Crystal & Space group & System & expt. & Functional & Remark & Result \\
\hline
PtZn$_{3}$ & Pmmn & - & - & r²SCAN & - & magnetic moment 0.00 Bohr magnetons per atom \\
Cd$_{14}$GeTe$_{16}$ & P$\bar{4}$2m & (104) surface & - & r²SCAN+rVV10 & may be polar & specific surface energy 0.41 J/m2 \\
MnIr$_{3}$ & Pm$\bar{3}$m & - & - & r²SCAN & - & magnetic moment 0.00 Bohr magnetons per atom \\
wolframite indium orthotantalate & P2/c & - & - & HSE06 & - & calculated smallest direct band-gap energy E$_{g}$,dir 5.53 eV; calculated energy gap including spin-orbit interaction 5.33 eV; density ρ 8.25 g/cc; ΔE vs. competing phases -54 meV/atom \\
AlNp$_{6}$O$_{12}$ & R$\bar{3}$ & - & - & r²SCAN & - & density ρ 10.15 g/cc; ΔE vs. competing phases 93 meV/atom; energy of cohesion 6.83 eV atom⁻¹; electronic DOS g(E$_{F}$) 0.23 per eV per atom \\
In19As14Te7 & P31m & - & - & r²SCAN+rVV10 & - & bulk modulus K 43 GPa \\
MgZnO$_{2}$ & P4/mmm & - & Mg0.5Zn0.5O (alloy): band gap = 4.5 eV (film, metastable solid solution) & DD-RSH-CAM with spin-orbit coupling & - & calculated E$_{g}$ 5.10 eV \\
BaCuH & P6$_{3}$/mmc & - & - & r²SCAN & - & density ρ 4.97 g/cc; ΔE vs. competing phases 104 meV/atom; energy of cohesion 2.99 eV atom⁻¹; electronic DOS g(E$_{F}$) 0.63 per eV per atom \\
Ac$_{2}$MgSiN$_{4}$ & P2$_{1}$/m & - & - & HSE06 & - & calculated smallest direct band-gap energy E$_{g}$,dir 2.30 eV; calculated energy gap including spin-orbit interaction 2.15 eV \\
MgZr$_{3}$Bi$_{2}$ & P$\bar{4}$m2 & - & - & r²SCAN+rVV10 & - & volume 23.4 Å³ per atom \\
Ni2GeP & Pbca & (010) surface & - & the study of adsorption in HSE06 (starting from r²SCAN's structures) & - & HSE06 adsorption energy of Cl -0.93 eV; energy of adsorption of OH from the Heyd–Scuseria–Ernzerhof (HSE06) functional -0.28 eV; HSE06-calculated ΔE_Cl* − ΔE_OH* -0.65 eV \\
Gd$_{4}$Cu$_{2}$O & I4/mmm & - & - & r²SCAN & - & density ρ 8.26 g/cc; ΔE vs. competing phases 87 meV/atom; energy of cohesion 4.72 eV atom⁻¹; electronic DOS g(E$_{F}$) 0.85 per eV per atom \\
BaPtSn & P213 & - & - & r²SCAN & - & volume 30.5 Å³ per atom \\
Mn4MoN5 & R3m & neutral N vacancy, N-rich & - & r²SCAN & - & E$_{form}$ 0.77 eV \\
RbTa$_{7}$Mo$_{2}$N$_{10}$ & P6$_{3}$/mmc & - & - & r²SCAN+rVV10 & - & elongation of the crystal's equilibrium form 1; particle flatness (Wulff model) 6.92; area fraction of the dominant facet family in the Wulff shape 79 %; weighted surface energy of the Wulff shape 0.89 J/m2; energy of formation of a 5 nm nanocrystal -1.009 eV atom⁻¹; sphericity of the equilibrium crystal shape 0.52 \\
MgO & Fm-3m & - & - & EOM-CCSD & - & EOM-CCSD average energy of the F-centre absorption band 5.72 eV; EOM-CCSD energy of the lowest component of the F-centre absorption band 5.72 eV; F-centre absorption band splitting by equation-of-motion CCSD 0.00 eV \\